First-principles data

otherwise H-covered (11-20) surface of 4H-SiC, reaction C2H4(g) → C2H4* (addition to dangling bonds; one C atom bonds to each site) at two top atoms that face each other across a trough (bare Si and bare C), 1.07 nm² surface cell; r2SCAN+rVV10 (remark: this method missed its lab check on barriers; no saddle was found); forward barrier from the beginning of the reaction path: 0.00 eV
CH3 loss from Al(acac)(CH3)2* giving Al(acac)(CH3)* + CH3* on Pt(111), acac: acetylacetonate; harmonic transition-state theory on rev-vdW-DF2 (remark: this method missed its lab check on barriers); log10 of the backward rate constant in site⁻¹ s⁻¹ at 300 °C and unit coverages: 0.1; log10 γ at 300 °C, γ = reaction probability per gas-surface collision: 0.0
a 6-atom Re cluster on bare θ-TaN(0001), ending in Ta, lowest flat-lying form; PBEsol; r_min(Re-Re) within the cluster: 2.40 Å; minimum distance to surface Ta atoms: 2.45 Å; net Bader charge of the cluster: -2.95 e; net spin magnetisation of the cluster by Hirshfeld partitioning: 0.0 Bohr magnetons; cluster/support interaction energy with the isolated cluster kept at its adsorbed geometry (positive for attraction): 25.33 eV
α-cristobalite SiO2(101) surface with 4.9 single silanol groups per nm², O atom (in C2H6GaO3; bonded to 2 O) of the adsorbed product of the step O-GaMe2* + O3 → O-GaMe(OOOMe)* (earlier: GaMe3 binds at O-H and loses Me as CH4), adsorbate coverage of 0.61 per nm²; r2SCAN ΔSCF on r2SCAN+rVV10 geometries (remark: not checked against measurements; the product may have lower forms); initial-state part of the O 1s shift (relative to O bonded to 2 O in gaseous O3): -5.10 eV
a-InGaZnO (In:Ga:Zn = 3:2:1), O atom (bonded to 1 In, 2 Ga and 1 Zn at 1.95 to 2.18 Å), melt-quench model no. 3, without defects; r2SCAN (remark: such values missed their lab check; a learned potential made the glass); C_Q(¹⁷O): -3.23 MHz; quadrupolar asymmetry parameter ηQ: 0.79
clean amorphous Al2O3 surface, S atom (bonded to H and C, and to Al of the surface) of intact adsorbed EtSH, adsorbate coverage of 0.90 per nm²; r2SCAN on r2SCAN+rVV10 geometries (remark: one small patch, and a learned potential made the glass; at best metastable, as a reacted form is lower); ground-state partial charge on S from Bader analysis: -0.16 e; Bader charge of S with the core hole (hole charge included): -0.12 e; adsorbate's uptake of Bader electrons in response to core ionisation (overstates the charge transfer): 0.14
bare GaN(10-10), C atom (in CH3AlCl; bonded to 3 H and Al) of reacted AlMe2Cl (split into CH3AlCl (on Ga and N) and CH3 (on Ga)), coverage 1.01 per nm²; r2SCAN+rVV10 (remark: other products may be lower); bond length d(C-H): 1.09 Å; bond length d(C-Al): 1.94 Å; vertical offset Δz from the highest non-H atom of the pre-adsorption surface: 3.1 Å
vanadium trialuminide (I4/mmm, no. 139), D0₂₂-type, tensile strain along [001] with all other stress components relaxed; r2SCAN (remark: run without spin, though a magnetic state lies lower at the highest stress; past the first instability in r2SCAN); Cauchy stress at 17.5% tensile strain: 30.1 GPa; Cauchy stress at 20% tensile strain: 31.6 GPa; Cauchy stress at 22.5% tensile strain: 32.5 GPa; Cauchy stress at 25% tensile strain: 32.9 GPa; Cauchy stress at 27.5% tensile strain: 32.8 GPa; Cauchy stress at 30% tensile strain: 32.2 GPa